Simulation summary

When Fe$_{Mo}$ in hexagonal MoSe$_{2}$ (space group P6$_{3}$/mmc) (-3% (0001) epitaxial strain, dopant fraction 1/8) is calculated with HSEsol (remark: doubtful), the total spin magnetic moment of the cell is 2 μB.